At the HSE06-D3(BJ)//r2SCAN+rVV10 level, the reaction O-Ni(C5H5)* + H2O → O-Ni(OH)* + CpH (co-reactant's ligand exchange; following O-H* + NiCp2 → O-Ni(C5H5)* + CpH; the grafted Ni is bonded to one O of the surface) on α-cristobalite SiO2(101) surface with a single-silanol density of 4.9 nm⁻² (periodic surface cell, 1.63 nm²) (remark: not checked against measurements) shows an E_ads before reaction (negative = bound) of -0.79 eV, an overall reaction energy, from separated reactants to separated products of 0.64 eV, a product-complex energy relative to the separated reactants (products adsorbed, not yet desorbed) of 0.18 eV and a desorption energy of the gaseous product of 0.45 eV.

At the HSE06-D3(BJ)//r2SCAN+rVV10 with a ωB97M-V cluster correction level, the etch step (*Si)(*SiH)SiCl2 + HCl(g) → (*Si)SiCl3 + *SiH2 (HCl breaking the Si-Si chain bond; once the site has reacted with 1 HCl) on slab of Si(110) whose top-layer atoms are each capped with one H (supercell cross-section 1.25 nm²) (remark: not checked against measurements) shows an adsorption energy E_ads before reaction (negative = exothermic) of -0.22 eV.